## triclinic Ag3SbS2TeSe (space group P1)
HSE06 hybrid DFT results
mixing enthalpy with respect to C2 Ag3SbS2Se2 and C2 Ag3SbS2Te2: 2.952 meV/atom